* amorphous Al<sub>2</sub>O<sub>3</sub> sandwiched between two Ru(0001) electrodes, Ru atom (bonded to 1 O at 2.14 Å and 9 Ru at 2.58 to 2.81 Å; in the electrode's outer plane) in a stack: LAK ΔSCF on r²SCAN geometries (remark: atoms' shifts narrowly missed their lab check; one small model of the interface; the stack has a lower, rebuilt form) difference of the Ru 3d binding energy from that of gaseous RuO4 (the solid's counted from the Fermi level, and the gas's from the vacuum level) -15.44 eV, core-level Ru 3d binding-energy shift (relative to the mean line inside the electrode) -0.20 eV
* amorphous Ga-Zn mixed oxide with a molar Ga-to-Zn ratio of 5:1, O atom (bonded to 2 Ga and 1 Zn at 1.79 to 1.97 Å), defect-free quenched configuration #8: r2SCAN (remark: such values missed their lab check; a learned potential made the glass) quadrupole coupling C_Q of ¹⁷O 5.66 MHz, field-gradient asymmetry η 0.06
* amorphous Ga-Zn oxide (Ga:Zn = 1:1), Zn atom (neighbours O at 1.86, 1.92, 2.05 and 2.28 Å; nearest metal Ga at 2.73 Å; 1.53 Å from the defect) at an O vacancy (charge +2; the missing O was bonded to 2 Ga and 1 Zn; nearest metals Zn at 1.5 Å, Ga at 2.1 Å, Ga at 2.9 Å, Zn at 3.1 Å and Ga at 3.3 Å): HSE06 ΔSCF on r²SCAN geometries (remark: not checked against measurements; a learned potential made the glass; includes a lasting rearrangement of the glass; without the cell's charged background, about 0.2 eV higher per unit of positive charge) core-level Zn 2p binding-energy shift (relative to its element's mean in the defect-free film) 0.56 eV
* Cl<sub>2</sub> on GaN(0001) with 75% of top Ga sites capped by NH<sub>2</sub> and 25% by NH<sub>3</sub>, 0.95 intact molecules per nm²: RPBE-D3//r²SCAN+rVV10 (remark: not checked against measurements; the slab has an unscreened polarization field) adsorption energy (negative if bound) -0.59 eV
* aqueous-phase silicon–nitrogen bond hydrolysis assisted by NH<sub>3</sub> in silicon nitride modeled as the Si(NH<sub>2</sub>)F<sub>2</sub>-N(SiH<sub>3</sub>)<sub>2</sub> cluster, plus 3 explicit H2O, etchant conc. 1 M, proceeding associatively: PBE0-D3(BJ)/SMD//B3LYP-D4 (remark: this method missed its lab check) Gibbs energy of the product complex relative to the separated reactants (25 °C) -50.8 kJ/mol
* reaction of SiHCl(OH)<sub>2</sub> with H<sub>2</sub>O to form SiH(OH)<sub>3</sub> and HCl in the gas phase: ωB97X-D3(BJ) reaction entropy at 298 K and 1 bar -7.4 J/(mol K), zero-point contribution to the reaction enthalpy -5.0 kJ/mol
* zinc-blende SiGe [F-43m], Mn on Si's site, an ordered alloy, charge 0, spin 3/2, about C3v symmetry, nucleus: Si with 4 Ge at 2.38 to 2.40 Å, 3.92 Å from the atom with the most spin, mean of 3 alike: DD-PBE0 on HSE06 geometries (remark: may be spin-contaminated; sensitive to the k-mesh; the isotropic part lacks core polarization) isotropic ²⁹Si hyperfine coupling a -5.08 MHz, axial ²⁹Si hyperfine coupling b (A∥ = a + 2b) -0.28 MHz
* gaseous SbMe2(OiPr), name: isopropoxodimethylantimony: binary-encounter-Bethe (BEB) theory on Hartree-Fock orbitals with an ωB97M-V threshold (remark: not checked against measurements) electron energy at the peak of the ionization cross section 73 eV
* step O<sub>3</sub>* → O<sub>2</sub>* + O* on hfac-precovered Rh(211) (1.7 hfac/nm²), 1.78 nm² cell, hfac: hexafluoroacetylacetonate: harmonic transition-state theory on RPBE//rev-vdW-DF2 (remark: it may split as it lands; the layer has a lower arrangement that the search missed; the search may have missed a lower arrangement of the layer) log10 of the forward rate constant in s⁻¹ (200 °C) 12.7, log10 of the forward rate constant in s⁻¹ (300 °C) 12.7, log10 of the forward rate constant in s⁻¹ (400 °C) 12.7
* amorphous In-Ga-Zn oxide (In:Ga:Zn = 1:1:2), O atom (neighbours Ga at 1.81 Å (which has 4 O), Zn at 1.95 Å (4 O), In at 2.05 Å (5 O)), defect-free, quenched sample 6, 1 eV broadening, energy scale calibrated to ZnO's measured peak: r²SCAN with a full core hole (remark: not checked against measurements; a learned potential made the glass) peak cross-section of the O K-edge absorption (1st of 3 peaks) 0.65 Mb, peak cross-section of the O K-edge absorption (2nd of 3 peaks) 0.92 Mb, peak cross-section of the O K-edge absorption (3rd of 3 peaks) 0.84 Mb
* Si_Al near the a-Al<sub>2</sub>O<sub>3</sub>/a-InGaZn<sub>4</sub>O<sub>7</sub> interface, site in the amorphous Al<sub>2</sub>O<sub>3</sub> film, 0.5 Å off interface 1, CN = 5 (O): HSE06 (remark: one site in one model) net spin moment (charge state +1) 0.00 μB, length of the Si atom's shortest bond, to O (charge state +1) 1.638 Å, intrinsic atomic orbital (IAO) charge of the Si atom (charge state +1) 1.75 e
* In segregated at the Σ9 (114)[1-10] symmetric tilt grain boundary in fcc Cu, solute on a boundary-plane Cu site, areal density one per 1.08 nm²: r2SCAN (remark: this method missed its lab check) segregation energy from a substitutional site in bulk Cu (negative if bound) -0.04 eV
* reaction 9 Cu(acac)2(g) + 18 [Al(CH3)2Cl]2(g) → Cu9Al4(s) + 18 Al(acac)Cl2(g) + 14 Al(CH3)3(g) + 30 CH3(g), acac: acetylacetonate: r²SCAN+rVV10//rev-vdW-DF2 (remark: this method missed its lab check, putting depositions too far uphill) electronic reaction energy 26.17 eV, reaction free energy with each gas at 1 bar (200 °C) -1.94 eV, reaction free energy with each gas at 1 bar (300 °C) -7.04 eV, reaction free energy with each gas at 1 bar (400 °C) -12.05 eV
* α-cristobalite SiO2(101) with 4.9 NH2 per nm², etch step (*O)SiF3 + HF(g) + H2O(g) → *OH + H2O(g) + SiF4(g) (HF breaking the last Si-O back bond, with H2O as the proton's relay; once the site has reacted with 2 HF), 1.63 nm² cell: RPBE//r²SCAN+rVV10 (remark: r2SCAN+rVV10 missed its lab check on barriers; a higher saddle may lie on the way; a lower path may exist; a proton is already shared or passed in the adsorbed state; the saddle covers only a later part of the step; the surface is metastable, as it has a lower form) activation barrier (from the adsorbed state) 1.41 eV
* Bi monomer at an A step (square microfacet) on Pd(111): transition-state theory on RPBE with PBEsol's prefactor (remark: the same calculation in r2SCAN+rVV10 missed its lab check on barriers; the slab's magnetism may be an artefact) rate per path of hopping along the step's foot (25 °C) 1.1e+06 s⁻¹, rate per path of hopping along the step's foot (100 °C) 2e+07 s⁻¹, rate per path of hopping along the step's foot (250 °C) 5.3e+08 s⁻¹, rate per path of hopping along the step's foot (400 °C) 3.3e+09 s⁻¹
* amorphous In-Zn mixed oxide with a molar In-to-Zn ratio of 1:3, O atom (bonded to 1 In and 3 Zn; 3.27 Å from the defect) at an O vacancy with one H 3.5 Å away (charge -1; as H on metal; the missing O was bonded to 1 In and 3 Zn; the metals nearest to the vacant site are Zn at 1.5 Å, Zn at 2.0 Å, Zn at 2.1 Å, In at 2.1 Å and In at 3.5 Å): r2SCAN (remark: such values missed their lab check; a learned potential made the glass; it may ionize in a larger cell; metals trap two of the electrons, and in HSE06 such forms are almost never as stable as charge +1) quadrupole coupling C_Q of ¹⁷O 2.97 MHz, field-gradient asymmetry η 0.89
* amorphous In-Ga mixed oxide with a molar In-to-Ga ratio of 1:2, Ga atom (bonded to 5 O; to 6 O without the defect; 2.10 Å from the defect) at an O vacancy (charge 0; the missing O was bonded to 2 In and 2 Ga; nearest metals In at 1.8 Å, Ga at 2.1 Å, Ga at 2.1 Å, In at 2.6 Å and Ga at 3.3 Å): HSE06 on r²SCAN geometries (remark: such values missed their lab check; a learned potential made the glass) quadrupole coupling C_Q of ⁷¹Ga -20.9 MHz
* zincblende zinc(II) sulfide, point defect v<sub>Zn</sub>, total magnetic moment 1 μB for q = +1 and 0 μB for q = 0: r2SCAN (remark: the spin is unsure; one charge would lose its carrier to a band; such energies were too low in their lab check) vertical emission energy if radiative (electron capture at charge +1) 2.59 eV, vertical photoionization energy (hole release from charge +1) 0.12 eV
* perovskite CaTiO3 with 1 Zn for Ti and 1 O vacancy in 8 formula units, lowest arrangement found, stress-free, space group P1, pseudocubic axes a ≤ b ≤ c: r²SCAN+rVV10 (remark: this method missed its lab check; the cell is polar, so this may be a frozen ferroelectric's response) soft-mode frequency along a 99 cm-1, soft-mode frequency along b 55 cm-1, soft-mode frequency along c 93 cm-1, soft-mode share of the ionic permittivity along a 0.25, soft-mode share of the ionic permittivity along b 0.27, soft-mode share of the ionic permittivity along c 0.27
* amorphous In-Zn mixed oxide with a molar In-to-Zn ratio of 5:1, H atom (of a hydroxyl; nearest O at 0.995 and 1.75 Å; its O has In at 2.17 Å (which has 5 O), In at 2.25 Å (6 O), In at 2.28 Å (6 O)) at interstitial H (charge -1; as a hydroxyl; nearest metals In at 2.6 Å, In at 2.6 Å, In at 2.7 Å, Zn at 2.9 Å and In at 2.9 Å): r2SCAN (remark: such values missed their lab check, which had only other elements; a learned potential made the glass; it may ionize in a larger cell; metals trap two of the electrons, and in HSE06 such forms are almost never as stable as charge +1; includes a lasting rearrangement of the glass) quadrupole coupling C_Q of ²H 0.207 MHz, field-gradient asymmetry η 0.04
* wurtzite BeO alloyed with Mg at 8.33% of the cation sites, σ = 0, Be<sub>44</sub>Mg<sub>4</sub>O<sub>48</sub> SQS (one configuration), homogeneous P reversal, wurtzite → h-BN-like → inverted wurtzite: r²SCAN+rVV10 spontaneous polarization (half the charge switched along c) 117.6 μC/cm², mean travel of the anions relative to the cations 1.060 Å, effective charge of an anion over its travel -1.99 e
* adsorbate-free rutile-type TiO<sub>2</sub>(110), ordered monolayer of the thiol C6H5F9S (R-SH → RS* + H*, R = 1H,1H,2H,2H-perfluorohexyl, H* on a surface anion): BEEF-vdW on rev-vdW-DF2 geometries (remark: this kind of calculation missed its lab check; sensitive to the slab's thickness; at one density or more, protons moved, so the layer isn't quite the equation's product) packing density with the lowest energy per molecule (out of 2.09, 2.61 and 3.49) 2.09 molecules/nm²
* Si (elemental silicon) [Fd-3m], (111) cleavage through a layer of interstitial Fe, 1 Fe per 4 primitive in-plane unit cells (planar density 1.95 × 10¹⁴ cm⁻²), electrically neutral cell, fracture plane between layers initially 2.36 Å apart: PBEsol on rescaled r²SCAN geometries (remark: not checked against measurements; may depend on the slab's thickness; less certain, as the guest may lift the face's reconstruction) relative change in the relaxed work of separation (from the pure crystal's) 1.7 %, relaxed work of separation (both faces together) 2.88 J/m²
* InP [F-43m], recoiling P atom, bonded to 4 In, 144-atom cell at 0 K, kicked along [0.75 0.4 1], 54° from pointing at a bonded neighbour, on a line that passes 1.4 Å from the P atom 3.9 Å ahead: r²SCAN molecular dynamics greatest kinetic energy of any other atom (after a recoil of 6.91 eV) 0.9 eV, greatest kinetic energy of any other atom (after a recoil of 8.29 eV) 1.4 eV, greatest kinetic energy of any other atom (after a recoil of 9.95 eV) 1.5 eV, greatest kinetic energy of any other atom (after a recoil of 11.9 eV) 0.7 eV, greatest kinetic energy of any other atom (after a recoil of 13.1 eV) 1.4 eV, greatest kinetic energy of any other atom (after a recoil of 14.3 eV) 1.0 eV
* H interstitial near the Si<sub>3</sub>N<sub>4</sub>–Si(111) interface, d = 5.4 Å from interface 1 into a-Si<sub>3</sub>N<sub>4</sub>, bonding: 1 N (q = +1), 1 Si (q = -1): TASK (remark: one site in one model; its depth differs with its charge; the same calculation in HSE06 missed its lab check) transition level above valence band of Si (+1/-1) 0.61 eV
* 4H-carborundum [P6<sub>3</sub>mc], nearest-neighbor S<sub>C</sub>–H<sub>i</sub> pair, 4H structure, charge state +1, at the carbon site coordinated by 4 silicon atoms at 1.89 Å: r2SCAN (remark: such values missed their lab check; the frozen core may make Si's shifts 10 to 20% too large) initial-state Si 2p binding-energy shift from the perfect crystal (one atom 0.4 Å from the defect's centre) 0.19 eV, initial-state Si 2p binding-energy shift from the perfect crystal (mean over 2 atoms 3.0 Å from the defect's centre) 0.25 eV, initial-state Si 2p binding-energy shift from the perfect crystal (one atom 3.1 Å from the defect's centre) 0.30 eV, initial-state Si 2p binding-energy shift from the perfect crystal (mean over 3 atoms 3.4 Å from the defect's centre) 0.96 eV, initial-state Si 2p binding-energy shift from the perfect crystal (one atom 4.3 Å from the defect's centre) 0.22 eV
* amorphous mixed oxide of indium, gallium and zinc in the atomic proportions 5:1:6, Zn atom (bonded to 5 O; 2.80 Å from the defect) at an O vacancy holding one H (charge +1; as H on metal; the missing O was bonded to 1 In and 2 Zn; nearest metals Zn at 1.9 Å, Zn at 2.0 Å, In at 2.3 Å, Zn at 2.8 Å and Zn at 3.1 Å): r2SCAN (remark: such values missed their lab check; a learned potential made the glass; includes a lasting rearrangement of the glass; the sign means little, as η is near 1) quadrupole coupling C_Q of ⁶⁷Zn 22.9 MHz, field-gradient asymmetry η 0.94
* supported Bi_4 cluster on the θ-TaN(0001) surface with a complete NH layer in the next N positions, unreacted with the surface: PBEsol (remark: the same calculation in r2SCAN+rVV10 missed its lab check; an idealized termination) energy of the heaped or upright form less the flat-lying form -1.62 eV
* GaMe3 adsorbed on AlN(0001), with three F for every four top Al atoms, 1.00 intact molecules per nm²: r²SCAN+rVV10 (remark: the slab has an unscreened polarization field; at best metastable, as a reacted form is lower in r2SCAN+rVV10; a bond of the surface opens) net Bader charge on the adsorbate 0.08 e, vacuum level shift on adsorption 0.11 eV
* GaAl3P4 [P-43m], Mo on Ga's site, an ordered alloy, in the growth that favours it most, with chemical potentials relative to the elements of -0.47 eV for Mo and -0.1 eV for Ga: r²SCAN with HSE06 band edges (remark: an unsure finite-size correction; not checked against measurements) formation energy with Fermi level at valence band top (charge +3) 2.31 eV
* aqueous cleavage of the Ge-O bond of GeH2(GeH3)-OH (a cluster model of germanium) by acid hydrolysis with H3O⁺, plus 3 explicit H2O, etchant conc. 1 M, proceeding associatively: r²SCAN-D4/SMD//B3LYP-D4 (remark: this method missed its lab check) Gibbs energy of the reactant complex relative to the separated reactants (25 °C) 14.3 kJ/mol, Gibbs energy of the intermediate relative to the separated reactants (adduct, 25 °C) 23.3 kJ/mol, Gibbs energy of the product complex relative to the separated reactants (25 °C) 18.5 kJ/mol
* NbAl<sub>3</sub> (niobium trialuminide) [I4/mmm], D022 structure, uniaxial tension along [001] at a constant hydrostatic tension of 2 GPa, all other stress components relaxed, stress and strain measured from the hydrostatic state: PBEsol (remark: not checked against measurements; in r2SCAN an instability sets in before the peak) ideal tensile strength (first peak of the true stress) 29.3 GPa, engineering tensile strain at the peak stress 25 %